crystal  system  method  remark  long-term energy change, relaxed O-bearing slab and sputtered species at rest, relative to the intact slab plus the free O projectile [eV]
HfO₂(-111) (monoclinic, fluorinated, 18.3 F/nm²)  one impact of a neutral 5 eV O atom, incident along the normal, on a line that passes 1.14 Å from F 1.0 Å above the top and 1.30 Å from Hf 0.5 Å below the top, slab at 0 K  PBEsol on r2SCAN geometries  not checked against measurements; one trajectory, not a mean  -1.96